Simulation summary

Task: estimate the RPBE//r²SCAN+rVV10 result for the reaction O-H* + O-Hf(C5H5)(NMe2)2* → (O)2Hf(C5H5)(NMe2)* + HNMe2 (later ligand exchange; following O-H* + HfCp(NMe2)3 → O-Hf(C5H5)(NMe2)2* + HNMe2; the grafted Hf is bonded to two O and one OH of the surface) on hydroxylated monoclinic ZrO2(001) with 7.5×10¹⁴ cm⁻² bridging OH groups (1.07 nm² surface cell) (remark: r2SCAN+rVV10 missed its lab check on barriers; the path ends above the lowest product, and the step's own rise may be far lower).
Answer: overall energy barrier including desorption (largest rise from any state to a later one) 0.45 eV

Task: estimate the ωB97M-V//r²SCAN+rVV10 result for the ligand transfer F* + SiCl3(CH3) → Cl* + SiFCl2(CH3), which hands Cl to a top Ga atom (originally bonded to 5 F) on GaF3(01-12) surface at its five-coordinated site (2.01 nm² surface cell) (remark: r2SCAN+rVV10 missed its lab check on barriers; a more strongly bound state lies off this path; the ligand ends on another atom).
Answer: overall barrier including desorption (largest rise from any state to a later one) 0.69 eV

Q: What does HSE06-D3(BJ)//r²SCAN+rVV10 give for the ligand transfer F* + BF2Cl → Cl* + BF3, which hands Cl to a top Hf atom (originally bonded to 6 F) on (100) facet of HfF4 (1.52 nm² surface cell) (remark: r2SCAN+rVV10 missed its lab check on barriers; a more strongly bound state lies off this path)?
A: The overall barrier including desorption (largest rise from any state to a later one) is 0.16 eV.

Task: estimate the BEEF-vdW on rescaled rev-vdW-DF2 geometries result for inward diffusion of C at the Al-terminated γ-TiAl(110) surface (indices of the four-atom cell, 1.5 C atoms/nm², from its most stable site up to 2.15 Å deep to that 2.15 to 5 Å deep) (remark: not checked against measurements; a whole plane shifted sideways, so it may depend on the slab's size).
Answer: Ea (overall, without ZPE) 2.48 eV

Task: estimate the HSE06-D3(BJ)//r²SCAN+rVV10 result for the reaction O-H* + NbF5 → O-NbF4* + HF (first ligand exchange) on low-cristobalite SiO2(101) carrying 4.9 single (Q³) SiOH groups per 100 Å² (1.63 nm² supercell) (remark: r2SCAN+rVV10 missed its lab check on barriers; the path ends above the lowest product, and the step's own rise may be far lower).
Answer: overall energy barrier including desorption (largest rise from any state to a subsequent one) 0.97 eV

Q: What does HSE06-D3(BJ)//r²SCAN+rVV10 give for the reaction O-H* + Co(iPr-amd)2 → O-Co(iPr-amd)* + HiPr-amd (first ligand exchange; iPr-amd = N,N'-diisopropylacetamidinato) on hydroxylated α-Al2O3 substrate, (0001) face, bridging OH site density 15.3 nm⁻² (1.37 nm² surface cell) (remark: r2SCAN+rVV10 missed its lab check on barriers; the path ends above the lowest product, and the step's own rise may be far lower)?
A: The overall energy barrier including desorption (largest rise from any state to a later one) is 1.19 eV.

Task: estimate the HSE06-D3(BJ)//r²SCAN+rVV10 result for the reaction O-Ti(NMe2)3* + H2O → O-Ti(NMe2)2(OH)* + HNMe2 (co-reactant's ligand exchange; following O-H* + Ti(NMe2)4 → O-Ti(NMe2)3* + HNMe2; the grafted Ti is bonded to two O of the surface) on amorphous InGaZnO4 surface bearing 6.9 OH groups per nm² (1.16 nm² surface cell) (remark: r2SCAN+rVV10 missed its lab check on barriers; a higher saddle may lie on the way; one patch of a glass that a learned potential made; the path ends above the lowest product, and the step's own rise may be far lower).
Answer: overall energy barrier including desorption (largest rise from any state to a later one) 1.01 eV

Task: estimate the RPBE//r²SCAN+rVV10 result for the reaction Si-H* + Ni(iPr-amd)2 → Si-Ni(iPr-amd)* + HiPr-amd (ligand exchange on a hydrogen-ended surface; iPr-amd = N,N'-diisopropylacetamidinato) on Si(100)-(2×1):H, one H per surface dimer atom (1.18 nm² surface cell) (remark: not checked against measurements; a lower path may exist; a spin crossing wasn't calculated).
Answer: overall energy barrier including desorption (largest rise from any state to a later one) 2.70 eV

Q: What does r²SCAN+rVV10 on rescaled rev-vdW-DF2 geometries give for N migration (inward) at ZrSi2(021) (Si termination) (c < a < b setting, N overlayer of 9.8 nm⁻² (6/cell), least-bound adatom moving from its lowest-energy surface site to its lowest-energy site at depth ≤ 2.58 Å, the rest remaining on the surface) (remark: not checked against measurements; the layer reconstructs the surface, and other reconstructions may be lower)?
A: The Ea (overall, without ZPE) is 0.56 eV.

Task: estimate the RPBE//r²SCAN+rVV10 result for the ligand transfer F* + Zn(acac)2 → acac* + ZnF(acac), which hands acac to a top Zn atom (originally bonded to 4 F and 1 O) on fluorinated wurtzite ZnO(10-10) with 11.9 F/nm² (1.34 nm² surface cell) (remark: r2SCAN+rVV10 missed its lab check on barriers; a higher saddle may lie on the way; a lower path may exist; a more strongly bound state lies off this path; the saddle may be that of another motion; the surface is metastable, as it has a lower form).
Answer: overall barrier including desorption (largest rise from any state to a later one) 1.71 eV

Q: What does r²SCAN+rVV10 on rescaled rev-vdW-DF2 geometries give for inward hopping of O atoms at the RuAl(110) surface with Al/Ru termination (initial state: most stable subsurface site down to 2.15 Å, final state: most stable site 2.15–4.3 Å deep, moving atom: the most weakly adsorbed of 8 O per cell (10.5 nm⁻²), others remain adsorbed) (remark: not checked against measurements; the slab may have a lower magnetic state)?
A: The Ea (overall, without ZPE) is 2.13 eV.

Task: estimate the r²SCAN+rVV10 on rescaled rev-vdW-DF2 geometries result for O migration (inward) at IrSi(011) (Si termination) (cell axes with b < a < c, weakest-bound atom of 10.2 O/nm² adsorbed (8 per cell), the other adatoms kept on the surface, from the most stable surface site into the most stable site within the top 2.15 Å) (remark: not checked against measurements; the layer reconstructs the surface, and other reconstructions may be lower; a whole plane shifted sideways, so it may depend on the slab's size; the highest saddle may be that of a move along the surface; the saddle leads to a state with a displaced host atom).
Answer: Ea (overall, without ZPE) 3.01 eV